* aqueous conversion of [Zn(C2H5O7P2)(H2O)4]⁻ (octahedral, singlet, ligand bound by 2 phosphoryl O, protonated at alcohol O and phosphoryl O) to [Zn(C2H5O7P2)(H2O)2]⁻ (tetrahedral, singlet, ligand bound by 2 phosphoryl O, protonated at alcohol O and phosphoryl O), balanced by liquid water; ligand, in any protonation state: 1-hydroxyethane-1,1-diphosphonate: PBE0-D3(BJ)/SMD//B3LYP-D4 with no outer waters (remark: not checked against measurements) ΔG° at 25 °C 0.6 kJ/mol
* the aqueous conversion of [Ni(C7H5O2)(H2O)5]⁺ (octahedral, triplet, ligand bound by 1 carboxyl O) to [Ni(C7H5O2)(H2O)4]⁺ (octahedral, triplet, ligand bound by 2 carboxyl O), balanced by liquid water; ligand, in any protonation state: benzoate: r2SCAN-D4/SMD//B3LYP-D4 with no outer waters (remark: not checked against measurements) ΔG° at 25 °C 7.5 kJ/mol
* aqueous conversion of [Ru(C2H5O7P2)(OH)(H2O)3]⁻ (octahedral, doublet, ligand bound by 2 phosphoryl O, protonated at alcohol O and phosphoryl O) to [Ru(C2H4O7P2)(H2O)3]⁻ (octahedral, doublet, ligand bound by 1 alcohol O and 2 phosphoryl O, protonated at phosphoryl O), balanced by liquid water; ligand, in any protonation state: 1-hydroxyethane-1,1-diphosphonate: r2SCAN-D4/SMD//B3LYP-D4 with no outer waters (remark: not checked against measurements) ΔG° at 25 °C 8.8 kJ/mol
* aqueous conversion of [Fe(C6H4O2)2(H2O)2]⁻ (distorted octahedral, sextet, ligand bound by 4 phenolic O) to [Fe(C6H4O2)(C6H5O2)(OH)(H2O)]⁻ (square pyramidal, sextet, ligand bound by 3 phenolic O, protonated at phenolic O), balanced by liquid water; ligand, in any protonation state: catecholate: ωB97M-V/SMD//B3LYP-D4 with no outer waters (remark: not checked against measurements) ΔG° at 25 °C 14.4 kJ/mol
* aqueous conversion of [Mn(NH3)(H2O)6]²⁺ (pentagonal bipyramidal, sextet) to [Mn(NH3)(H2O)5]²⁺ (octahedral, sextet), balanced by liquid water: r2SCAN-D4/SMD//B3LYP-D4 with no outer waters (remark: not checked against measurements) ΔG° at 25 °C -20.1 kJ/mol
* aqueous conversion of [In(C6H4NO2)(H2O)4]²⁺ (octahedral, singlet, ligand bound by 1 carboxyl O and 1 ring N) to [In(C6H5NO2)(OH)(H2O)4]²⁺ (octahedral, singlet, ligand bound by 1 carboxyl O, protonated at ring N), balanced by liquid water; ligand, in any protonation state: picolinate: r2SCAN-D4/SMD//B3LYP-D4 with no outer waters (remark: not checked against measurements) ΔG° at 25 °C 19.0 kJ/mol
* aqueous conversion of [Zn(C3H4N2)(OH)(H2O)3]⁺ (trigonal bipyramidal, singlet, ligand bound by 1 ring N, protonated at ring N) to [Zn(C3H4N2)(OH)(H2O)2]⁺ (tetrahedral, singlet, ligand bound by 1 ring N, protonated at ring N), balanced by liquid water; ligand, in any protonation state: pyrazole: ωB97M-V/SMD//B3LYP-D4 with no outer waters (remark: not checked against measurements) ΔG° at 25 °C 0.4 kJ/mol
* aqueous conversion of [Ga(C2H3N3)(OH)(H2O)4]²⁺ (octahedral, singlet, ligand bound by 1 ring N, protonated at ring N) to [Ga(C2H3N3)(OH)(H2O)3]²⁺ (trigonal bipyramidal, singlet, ligand bound by 1 ring N, protonated at ring N), balanced by liquid water; ligand, in any protonation state: 1,2,4-triazole: ωB97M-V/SMD//B3LYP-D4 with no outer waters (remark: not checked against measurements) ΔG° at 25 °C 18.0 kJ/mol
* aqueous conversion of [Hg(NH3)(H2O)5]²⁺ (distorted octahedral, singlet) to [Hg(NH3)(H2O)4]²⁺ (trigonal bipyramidal, singlet), balanced by liquid water: LC-ωPBE-D3(BJ)/SMD//B3LYP-D4 with no outer waters (remark: not checked against measurements) ΔG° at 25 °C -3.0 kJ/mol
* aqueous conversion of [Ce(C4H4O6)(H2O)6]²⁺ (square antiprismatic, singlet, ligand bound by 1 alcohol O and 1 carboxyl O, protonated at alcohol O and carboxyl O) to [Ce(C4H4O6)(H2O)7]²⁺ (tricapped trigonal prismatic, singlet, ligand bound by 1 alcohol O and 1 carboxyl O, protonated at alcohol O and carboxyl O), balanced by liquid water; ligand, in any protonation state: L-tartrate: PBE0-D3(BJ)/SMD//B3LYP-D4 with no outer waters (remark: not checked against measurements) ΔG° at 25 °C 15.1 kJ/mol
* aqueous conversion of [Co(C4H13N3)(H2O)3]²⁺ (octahedral, quartet, ligand bound by 3 amine N) to [Co(C4H13N3)(H2O)2]²⁺ (trigonal bipyramidal, quartet, ligand bound by 3 amine N), balanced by liquid water; ligand, in any protonation state: diethylenetriamine: r2SCAN-D4/SMD//B3LYP-D4 with no outer waters (remark: not checked against measurements) ΔG° at 25 °C 3.6 kJ/mol
* aqueous conversion of [CdF2(H2O)4] (distorted octahedral, singlet) to [CdF2(H2O)2] (tetrahedral, singlet), balanced by liquid water: PBE0-D3(BJ)/SMD//B3LYP-D4 with no outer waters (remark: not checked against measurements) ΔG° at 25 °C -4.5 kJ/mol